PBE+D3(BJ) predicts that neutral Al_P in AlPS₂Se₂ (space group No. 81) (24-atom cell) has a mean outward shift of the defect site's first shell of neighbours of 0.164 Å and a largest shift of a host atom of 0.194 Å. PBE predicts that neutral Ga_Mg in Ga₂TlLa₃Mg₃ (space group No. 143) (27-atom cell) has a mean outward shift of the defect site's first shell of neighbours of -0.019 Å and a largest shift of a host atom of 0.079 Å. PBEsol gives neutral V_Ti in NiCo₂TiSi₅ (space group No. 44) (36-atom cell) a mean outward shift of the defect site's first shell of neighbours of -0.040 Å and a largest shift of a host atom of 0.168 Å. PBEsol predicts that neutral V_Al in AlGaSc₂O₆ (space group No. 146) (40-atom cell) has a mean outward shift of the defect site's first shell of neighbours of 0.206 Å and a largest shift of a host atom of 0.283 Å. PBEsol gives neutral V_Nb (site 1 of 3) in NbTaCN (space group No. 6) (24-atom cell) a mean outward shift of the defect site's first shell of neighbours of 0.005 Å and a largest shift of a host atom of 0.154 Å. rev-vdW-DF2 gives a neutral Te vacancy (next to 3 Ga and 3 Ge) in Ge2SbGaTe5 (space group P3m1) (36-atom cell) a mean outward shift of the defect site's first shell of neighbours of 0.119 Å and a largest shift of a host atom of 0.169 Å. PBE+D3(BJ) gives neutral V_Mo in MoTiS₂Se₂ (space group No. 156) (24-atom cell) a mean outward shift of the defect site's first shell of neighbours of 0.027 Å and a largest shift of a host atom of 0.437 Å. PBEsol predicts that a neutral Ge-on-Zr antisite in ZrTiGe2 (space group Pmma) (32-atom cell) has a mean outward shift of the defect site's first shell of neighbours of -0.020 Å and a largest shift of a host atom of 0.309 Å.